Computed values

In$_{5}$As$_{3}$Se$_{3}$ (Pmm2) by HSE06 => calculated VBM–CBM gap 0.87 eV